DFT results

formula & case & method & remark & transition level above valence band of Si0.75Ge0.25 (+1/0) [eV] & transition level above valence band of Si0.75Ge0.25 (0/-1) [eV] & transition level above valence band of Si0.75Ge0.25 (-1/-2) [eV] \\
\hline
silicon vacancy near the interface between SiO$_{2}$ and Si$_{0.75}$Ge$_{0.25}$(001) strained to the Si lattice & 7.8 Å into the Si0.75Ge0.25 from interface 1, at a site bonded to 1 Ge + 3 Si & HISS & one site in one model; the same calculation in HSE06 missed its lab check & 0.07 & 0.60 & 1.02 \\